Computed values

We ran rev-vdW-DF2 on an ordered monolayer of the phosphonic acid C4H11O3P (R-PO(OH)2 → RPO3H* + H*, R = butyl, H* on a surface anion) on bare tetragonal SrTiO3(001), TiO2-ended (3.3 molecules per nm², 1 per cell) (remark: not checked against measurements) and found that its average reaction energy per adsorbate (uncoated surface and gas as reference, negative = favourable) is -3.38 eV and its monolayer formation energy per unit area from the uncoated surface and the gas (negative if favourable) is -11.2 eV/nm². We ran optB88-vdW on rev-vdW-DF2 geometries on an ordered monolayer of the sulfonic acid C12H26O3S (R-SO3H → RSO3* + H*, R = dodecyl, H* on a surface anion) on bare GaN(10-10) (3.04 molecules per nm², 1 per cell) (remark: not checked against measurements) and found that its average reaction energy per adsorbate (uncoated surface and gas as reference, negative = favourable) is -5.24 eV. We ran r²SCAN+rVV10 on rev-vdW-DF2 geometries on an ordered monolayer of the alcohol C10H5F17O (R-OH → RO* + ½ H2, R = 1H,1H,2H,2H-perfluorodecyl) on bare Rh(111) substrate (3.22 molecules per nm², 2 per cell) (remark: not checked against measurements) and found that its average reaction energy per adsorbate (uncoated surface and gas as reference, negative = favourable) is -1.26 eV and its work function of the bare surface is 5.24 eV. When an ordered monolayer of the phosphonic acid C12H11O3P (R-PO(OH)2 → RPO3H* + H*, R = biphenyl-4-yl, H* on a surface anion) on clean AlN(10-10) surface (2.59 molecules per nm², 2 per cell) is calculated with BEEF-vdW on rev-vdW-DF2 geometries (remark: not checked against measurements; protons moved, so the layer isn't quite the equation's product), the average reaction energy per adsorbate (uncoated surface and gas as reference, negative = favourable) is -6.59 eV. When an ordered monolayer of the carboxylic acid C9H18O2 (R-COOH → RCOO* + ½ H2, R = octyl) on bare Ir(111) (5.24 molecules per nm², 1 per cell) is calculated with rev-vdW-DF2 (remark: not checked against measurements; a thicker slab probably binds a little more strongly), the average reaction energy per adsorbate (uncoated surface and gas as reference, negative = favourable) is -1.33 eV and the monolayer formation energy per unit area from the uncoated surface and the gas (negative if favourable) is -7.0 eV/nm². We ran rev-vdW-DF2 on an ordered monolayer of the carboxylic acid C12H24O3 (R-COOH → RCOO* + ½ H2, R = 11-hydroxyundecyl) on bare Ag(111) substrate (4.63 molecules per nm², 1 per cell) (remark: not checked against measurements) and found that its average reaction energy per adsorbate (uncoated surface and gas as reference, negative = favourable) is -1.15 eV, its monolayer formation energy per unit area from the uncoated surface and the gas (negative if favourable) is -5.3 eV/nm² and its work function of the bare surface is 4.77 eV. When an ordered monolayer of the phosphonic acid C12H27O3P (R-PO(OH)2 → RPO3* + H2, R = dodecyl) on bare Ni(111) substrate (3.21 molecules per nm², 1 per cell) is calculated with rev-vdW-DF2 (remark: not checked against measurements), the average reaction energy per adsorbate (uncoated surface and gas as reference, negative = favourable) is -1.66 eV, the monolayer formation energy per unit area from the uncoated surface and the gas (negative if favourable) is -5.3 eV/nm² and the work function of the bare surface is 5.38 eV. We ran BEEF-vdW on rev-vdW-DF2 geometries on an ordered monolayer of the phosphonic acid C11H23O3P (R-PO(OH)2 → RPO3H* + ½ H2, R = undec-10-enyl) on bare RuAl(110) (3.99 molecules per nm², 1 per cell) (remark: not checked against measurements; r2SCAN+rVV10's magnetism here may be an artefact) and found that its average reaction energy per adsorbate (uncoated surface and gas as reference, negative = favourable) is -2.01 eV and its work function of the bare surface is 4.90 eV.